[r²SCAN on r²SCAN+rVV10 geometries] silicon (100) surface (2×1) whose dimers each carry one hydrogen atom and one OH group, with all the groups on the same side of the row, O atom (in CO; bonded to C) of reacted CO (inserted into a surface Si-Si bond), adsorbate coverage of 0.85 per nm² (remark: other products may be lower; less sure, as electrons probably drifted into a level that the hole pulls down): Bader charge of O (with the core hole, counting its charge) = -0.69 e, adsorbate's gain of Bader electrons with the core hole (which overstates the charge transfer) = 0.75
[LAK on r²SCAN geometries] In2O3 with an amorphous structure, In atom (bonded to 5 O; 2.48 Å from the defect) at interstitial H (charge -1; as a hydroxyl; nearest metals In at 2.5 Å, In at 2.5 Å, In at 2.6 Å, In at 2.8 Å and In at 2.8 Å) (remark: such values missed their lab check, which had only other elements; a learned potential made the glass; it may ionize in a larger cell; metals trap two of the electrons, and in HSE06 such forms are almost never as stable as charge +1; includes a lasting rearrangement of the glass): quadrupole coupling C_Q of ¹¹⁵In = 264 MHz
[B2GP-PLYP-D3(BJ)//ωB97X-D3(BJ)] the gas-phase dissociative electron attachment e⁻ + tBuNH2 → CH3C(CH2)(CH3)NH2 + H⁻, parent molecule: tert-butylamine (remark: not checked against measurements): thermochemical threshold energy at 0 K = 3.72 eV
[r²SCAN+rVV10] amorphous SiC:H with a hydrogen content of 42 at.% (simulation cell Si40C44H60), reaction Si-C + H2 → Si-H + H-C of one molecule with one Si-C bond, at one 1.94 Å bond picked for a low transition state, with the attacked Si bonded to 3 C and 1 Si, and the leaving C to 1 H and 3 Si at angles of 105°, 111° and 112° to the bond, before the molecule comes (remark: the glass is a bond-switching model): Bader charge of the attacked Si = 2.20 e, Bader charge of the leaving C = -1.99 e
[rev-vdW-DF2] the reaction SiI3* → SiI2* + I* on Si-terminated TaSi2(10-12) (remark: not checked against measurements; the surface itself rearranges): reaction energy (each species adsorbed separately) = -0.46 eV
[rev-vdW-DF2//r²SCAN+rVV10] bare Mo(110) surface, reaction Mo(NMe2)4 → Mo(NMe2)3* + NMe2* (Mo(NMe2)4 = tetrakis(dimethylamido)molybdenum), surface cell area 1.12 nm² (remark: r2SCAN+rVV10 missed its lab check on barriers; a higher saddle may lie on the way; other bonds change too; the adsorbed molecule has a nearly broken bond): activation barrier (from the adsorbed state) = 0.05 eV
[r²SCAN + Boltzmann transport with electron-phonon scattering] 1T-hafnium ditelluride (#164) (remark: this method missed its lab check; without dispersion, so weakly bound layers or chains may lie too far apart; its Fermi surface is small, so slight doping could change this greatly; it has a gap, or nearly one, in some functional, so may be no metal; the lattice has imaginary phonons at 295 K in one or more functionals; may not be converged; the phonons aren't converged): phonon-limited resistivity at 295 K (along a) = 224 μΩ cm, phonon-limited resistivity at 295 K (along c) = 2250 μΩ cm, phonon-limited resistivity at 295 K (from the conductivity's mean over directions) = 320 μΩ cm, electron mean free path at 295 K, as ρλ over the phonon-limited resistivity = 8.54 nm
[r²SCAN] vacancy–hydrogen complex with two H in one V_O in low-density amorphous InGaZnO4 (5.53 g/cm³), EF at the CBM, chemical potentials referenced to ½O2 and ½H2 (remark: a learned potential made the glass; not checked against measurements): standard deviation over sites of the formation energy (charge +2) = 0.37 eV, standard deviation over sites of the formation energy (charge 0) = 0.46 eV
[RPBE] MnP-type nickel monosilicide, yttrium substitutional on nickel (remark: not checked against measurements): lowest principal value of the elastic dipole (positive if it expands the crystal) = 11.7 eV, middle principal value of the elastic dipole (positive if it expands the crystal) = 21.5 eV, highest principal value of the elastic dipole (positive if it expands the crystal) = 32.3 eV
[harmonic transition-state theory on RPBE//rev-vdW-DF2] elementary step CH3C(O)CC(CH3)O* + O* → CH3C(O)CC(CH2)O* + OH* on Ir(211): log10 of the forward rate constant in s⁻¹ (200 °C, per site at unit coverages) = -6.7, log10 of the forward rate constant in s⁻¹ (300 °C, per site at unit coverages) = -3.4, log10 of the forward rate constant in s⁻¹ (400 °C, per site at unit coverages) = -1.1, log10 of the backward rate constant in s⁻¹ (300 °C, per site at unit coverages) = 4.5
[RPBE + a Boltzmann size-effect model] ε-Ti2N (P42/mnm), averaged over orientations, single crystal with fully diffuse surfaces (remark: not checked against measurements; its bulk resistivity comes from a calculation that missed its lab check): thin-film resistivity at 295 K (5 nm thick) = 46.7 μΩ cm, thin-film resistivity at 295 K (10 nm thick) = 38.2 μΩ cm, thin-film resistivity at 295 K (20 nm thick) = 34.0 μΩ cm, thin-film resistivity at 295 K (50 nm thick) = 31.7 μΩ cm
[CCSD(T)//ωB97X-D3(BJ)] the gas-phase dissociation GeH2(thf) → GeH(thf) + H, thf: tetrahydrofuran (remark: not checked against measurements): bond dissociation energy at 0 K = 3.03 eV
[HSE06-D3(BJ)//r²SCAN+rVV10] fluorine-terminated m-HfO2(-111) with a F surface density of 18.3 nm⁻², reaction Hf(CF3COO)* + 3 F* → Hf vacancy + HfF3(CF3COO)(g) at a top Hf atom (originally bonded to already come out onto the surface, 6.3 Å from its site, and has 6 F), rebuilt surface structure, A_cell = 1.31 nm² (remark: not checked against measurements; the surface has many rebuilt forms, and lower ones may exist; the surface is metastable, as it has a lower form): desorption energy of the etch product = 2.85 eV
[r²SCAN on HSE06 geometries] α-quartz SiO2 (P3221), interstitial Cu, charge 0, spin 1/2, about C2 symmetry, nucleus: Si with 4 O at 1.64 to 1.71 Å and 1 Cu at 2.33 Å, 2.33 Å from the atom with the most spin (remark: this charge is never the stable one): net spin on the atom (in its Voronoi cell) = 0.176 electrons
[r²SCAN + transition-state theory with a kT/h prefactor] SiO2 on Si0.75Ge0.25(001) strained to Si, Si dangling bond (backed by two Si and one Ge, a model of the Pb1 centre) near the interface, 1.0 Å into the Si0.75Ge0.25 from interface 1, total charge +1, reaction: Si-H + H in a bond of the channel → bare Si + H2 (remark: one path at one site in one model; an end point may not be fully relaxed; the same calculation in HSE06 missed its lab check): log10 of the zero-point-corrected reverse rate per second (at 125 °C) = 6.6, log10 of the zero-point-corrected reverse rate per second (at 400 °C) = 9.4
[harmonic transition-state theory on RPBE//rev-vdW-DF2] the reaction CHCHCC* → CHCHC* + C* on Mo/N-terminated β-Mo2N(001) (remark: a much lower path may exist): log10 of the forward rate constant in s⁻¹ (200 °C) = -1.0, log10 of the forward rate constant in s⁻¹ (300 °C) = 1.4, log10 of the forward rate constant in s⁻¹ (400 °C) = 3.1, log10 of the backward rate constant in s⁻¹ (300 °C, per site at unit coverages) = -2.3
[rev-vdW-DF2//r²SCAN+rVV10] initially bare NiAl(110), after adsorbing 8.7 O per nm², removal of one surface atom as NiO(g), 0.92 nm² cell (remark: not checked against measurements; a rebuilt layer, which a real surface needn't reach; an upper bound; r2SCAN+rVV10's magnetism here may be an artefact): removal energy (at the easiest site found, with any ligands taken from the surface) = 7.21 eV
[LC-ωPBE-D3(BJ)/SMD//B3LYP-D4] hydrolytic cleavage of the indium–oxygen bond of the In2O3 model compound In(OH)2(H2O)-OIn(OH)2(H2O) facilitated by aqueous NH3, reactants plus 3 explicit H2O, etchant conc. 1 M, hydrolysis route (remark: this method missed its lab check; includes the metal's uptake of water; the metal may hold too few waters; forms with a further bridge, which can be much lower, were left out): Gibbs energy of the reactant complex relative to the separated reactants (25 °C) = -41.5 kJ/mol, Gibbs energy of the transition state relative to the separated reactants (In-O breaks, 25 °C) = -4.4 kJ/mol, Gibbs energy of the product complex relative to the separated reactants (25 °C) = -13.7 kJ/mol
[r²SCAN-D4//ωB97X-D3(BJ)] the gas-phase ion-pair formation e⁻ + ZrH2 → ZrH⁺ + H⁻ + e⁻ (remark: not checked against measurements): thermochemical threshold energy at 0 K = 8.99 eV
[HSE06] bilayer of a-Al2O3 on top of a-SiO2, O atom (bonded to 1 H at 0.98 Å and 2 Al at 1.80 to 1.81 Å; bonded to the added H; 0.5 Å into the amorphous SiO2 from the interface) at interstitial H (charge +1; 1.5 Å into the amorphous SiO2 from the interface) in a stack (remark: one small model of the interface; includes a wider rearrangement of the stack): intrinsic-atomic-orbital (IAO) charge of O (ground state) = -0.79 e
[HSE06 on r²SCAN+rVV10 geometries] Zn-substituted m-phase Hf0.5Zr0.5O2 (P21/c) with a Zn cation fraction of 3.12% and a compensating O-vacancy fraction of 1.56%, epitaxially strained to the (001) plane of the polar phase at 0% biaxial strain, in its own lowest-energy orientation, single Zr16Hf15ZnO63 SQS (remark: not checked against measurements): calculated band gap (counting any defect levels) = 5.41 eV
[PBEsol on r²SCAN geometries] gallium nitride (GaN) (#186), substitutional Ge solute on the Ga site at the (0001) growth fault (I1), defect charge of +1 (remark: not checked against measurements): segregation energy (on the site nearest the fault plane, negative if bound, from the side of the polar fault on which the guest's energy is lower) = 0.011 eV, segregation energy (on the lowest site near the fault, negative if bound, from the side of the polar fault on which the guest's energy is lower) = 0.001 eV
[scalar-relativistic ωB97M-V] P–Ar pair (neutral atoms, isolated), state: lowest found, energy reference: free atoms (remark: not checked against measurements): interaction energy (2.8 Å apart) = 0.337 eV, interaction energy (3 Å apart) = 0.166 eV, interaction energy (3.25 Å apart) = 0.060 eV, interaction energy (3.5 Å apart) = 0.016 eV
[ωB97X-D3(BJ)] transition state of the gas-phase reaction Hf(MeCp)2(CH3)2 + cyclo[OSiH2OSiH2OSiH2] → Hf(OSiH2OSiH2OSiH2CH3)(MeCp)2(CH3), singlet path; second reactant: a molecular model of a siloxane ring of three Si; surface modeled: silica: Hf-C distance (breaking bond) = 2.51 Å, Hf-C Mayer bond order (breaking bond) = 0.64, Si-O distance (breaking bond) = 1.70 Å, Si-O Mayer bond order (breaking bond) = 0.82, Hf-O distance (forming bond) = 2.30 Å, Hf-O Mayer bond order (forming bond) = 0.24
[RPBE//rev-vdW-DF2] the reaction SiHN(C(CH3)(NCH3))(CH3)* → Me-amd* + SiH* on Si-terminated CoSi2(111), Me-amd: N,N'-dimethylacetamidinate: activation barrier from the adsorbed reactant = 1.21 eV
[PBEsol] perovskite polymorph of LaScO3, relaxed to zero stress, Pnma symmetry, referred to the pseudocubic cell with a ≤ b ≤ c (remark: not checked against measurements): mean bond angle at the anions that join octahedra = 148.0 degrees, largest deviation of a cell angle from 90° = 1.3 degrees
[PBEsol ΔSCF on r²SCAN+rVV10 geometries] MgO(100) (clean surface), surface O atom (bonded to 4 Mg, and to Zr of the adsorbate; 0.6 Å above the adsorbate-free surface's top heavy atom) beside intact adsorbed ZrCp(NMe2)3, adsorbate coverage of 0.71 per nm² (remark: its lab check passed, but had no case like this; a bond of the surface opens): core-level O 1s binding energy (from the vacuum level of the adsorbate-free surface, calibrated to one measured line) = 534.08 eV, core-level O 1s binding-energy shift (relative to the substrate's own line) = 0.04 eV
[r²SCAN] non-crystalline In–Ga–Zn oxide with [In]:[Ga]:[Zn] = 3:1:2, Zn atom (bonded to 4 O; 2.90 Å from the defect) at interstitial H (charge -1; as H on metal; nearest metals In at 1.7 Å, Ga at 1.9 Å, Zn at 2.9 Å, Ga at 3.0 Å and Ga at 3.2 Å) (remark: such values missed their lab check; a learned potential made the glass; usually not the lowest form at this charge): quadrupole coupling C_Q of ⁶⁷Zn = 21.5 MHz, field-gradient asymmetry η = 0.56
[RPBE on rescaled r²SCAN geometries] Rh (Fm-3m), free-standing 0.67 nm thick (110) film, 5 atomic layers, with 9.8 N atoms/nm² adsorbed in an ordered layer on the top face, 300 K, current along [001] (remark: not checked against measurements; functionals differ widely on its moments): ballistic conductance per width = 10.7 G₀/nm, ballistic conductance per cross-sectional area = 1.22 ×10¹⁵ S/m², ratio to the bulk's ballistic conductance per area = 0.522, ratio to the bulk's conductivity (at the same constant relaxation time) = 0.222, ratio to the clean film's ballistic conductance (along the same crystal direction) = 0.783
[B2GP-PLYP-D3(BJ)//ωB97X-D3(BJ)] gas-phase dissociation Sn(vinyl)4 → Sn(vinyl)3 + C2H3 (remark: not checked against measurements): bond dissociation energy at 0 K = 3.27 eV
[ωB97M-V//ωB97X-D3(BJ)] the gas-phase dissociation CaF2⁻ → CaF + F⁻ (remark: not checked against measurements): dissociation energy at 0 K = 3.31 eV
[LDA] Si-substituted ZrO2 with the tetragonal P42/nmc structure and an Si cation fraction of 6.25%, epitaxially strained to the (001) plane of the polar phase at -2% biaxial strain, in its own lowest-energy orientation, single Zr30Si2O64 SQS (remark: not checked against measurements): mean optical permittivity = 5.45